Within HISS, a V_O–F complex near the a-Al₂O₃/bixbyite In₂O₃(001) interface (depth into In₂O₃ (bixbyite) from interface 1: 2.4 Å) (remark: one site in one model; shallow levels aren't counted) is found to have a lowest-energy charge state throughout the gap of In₂O₃ (bixbyite) of 1 e.